DFT results

Compound & Space group & Case & Method & Remark & Result \\
\hline
SrLaNiRuO6 & Cm & interstitial He & r²SCAN & - & binding energy for single-He insertion -1.81 eV; relaxation volume Ω$_{rel}$ of an interstitial helium atom 5.3 Å3; difference in total cell magnetic moment (with minus without one interstitial He atom) 0.00 Bohr magnetons \\
RuSi$_2$ & Cmce, No. 64 & He$_\text{i}$ defect & r²SCAN & in a cell of 24 atoms & binding energy for single-He insertion -2.08 eV; relaxation volume Ω$_{rel}$ of an interstitial helium atom 3.9 Å3 \\
Mg$_3$NbRh$_4$ & Pmmm, No. 47 & He$_\text{i}$ defect & r²SCAN & in a cell of 16 atoms & binding energy for single-He insertion -3.43 eV; relaxation volume Ω$_{rel}$ of an interstitial helium atom 9.5 Å3 \\
trinickel boride (Ni$_3$B) & Pnma, No. 62 & He$_\text{i}$ defect & r²SCAN & - & binding energy for single-He insertion -4.30 eV; relaxation volume Ω$_{rel}$ of an interstitial helium atom 7.2 Å3; difference in total cell magnetic moment (with minus without one interstitial He atom) 0.00 Bohr magnetons \\
NiCuAl & P$\bar{3}$m1, No. 164 & He$_\text{i}$ defect & r²SCAN & sensitive to the k-mesh & binding energy for single-He insertion -4.06 eV \\
Mg$_5$Ag$_3$ & I4/mcm, No. 140 & He$_\text{i}$ defect & r²SCAN & in a cell of 16 atoms, sensitive to the k-mesh & binding energy for single-He insertion -2.03 eV \\